formula & symmetry & functional & percentage lattice strain Δa/a at 1% volume dilatation & percent change in lattice parameter c per 1% change in volume \\
\hline
Ba3Ta2O8 & R-3m & DFT-r2SCAN & 0.46 & 0.08 \\